| compound | space group | system | theory | result | lab value |
|---|---|---|---|---|---|
| gallium antimonide | P42/mnm | (001) surface plane, 8.7 Å thick | DFT (LDA) | ionisation energy 5.06 eV | GaSb (F-43m): ionisation energy 4.91 eV |
| C15 TiCo2 | - | Be replacing Co, 6.25% Be-doped | DFT-HSE06 | average DOS within approximately ±0.4 eV of the Fermi level 0.839 states/eV per atom | - |
| antifluorite dimagnesium carbide | - | Pd replacing Mg, 6.25% Pd-doped | DFT-HSE06 | theoretical largest gap near EF 0.981 eV; theoretical E_LUMO − E_HOMO 0.000 eV; total spin moment ms of the cell 2 Bohr magnetons; maximum atom-resolved spin moment 0.432 Bohr magnetons | - |
| AgAuIn2Te8 | P-1 | - | DFT-r2SCAN | average distance between Ag and its 6 nearest neighbours 2.956 Å | - |